Computed values

Crystal	Functional	Remark	E_seg relative to the most stable bulk Cu site (negative = bound) [eV]
diffusion of nitrogen along the Σ3 (111)[1-10] symmetrical tilt grain boundary in face-centered cubic copper	RPBE	the same calculation in r2SCAN missed its lab check	-0.08